First-principles data

Calculations on F4MnZn (P1) with PET-OMat-S (machine-learned potential) (remark: not the ground state) yield a total energy with respect to the Pnc2-ordered phase of 0.387 meV/atom.